1. gaseous Ti(OEt)2, name: diethoxotitanium: G0W0@ωB97X-D3(BJ)//ωB97X-D3(BJ) (remark: not checked against measurements) EB of occupied level 13 (numbered from the HOMO, degenerate levels grouped) 19.9 eV, EB of occupied level 14 (numbered from the HOMO, degenerate levels grouped) 20.1 eV, EB of occupied level 15 (numbered from the HOMO, degenerate levels grouped) 23.7 eV, EB of occupied level 16 (numbered from the HOMO, degenerate levels grouped) 29.7 eV
2. gaseous Fe(C4H6)(CO)3, name: (butadiene)tricarbonyliron: G0W0@ωB97X-D3(BJ)//ωB97X-D3(BJ) (remark: not checked against measurements) EB of occupied level 13 (numbered from the HOMO, degenerate levels grouped) 15.6 eV, EB of occupied level 14 (numbered from the HOMO, degenerate levels grouped) 15.9 eV, EB of occupied level 15 (numbered from the HOMO, degenerate levels grouped) 16.4 eV, EB of occupied level 16 (numbered from the HOMO, degenerate levels grouped) 17.2 eV, EB of occupied level 17 (numbered from the HOMO, degenerate levels grouped) 18.0 eV, EB of occupied level 18 (numbered from the HOMO, degenerate levels grouped) 18.7 eV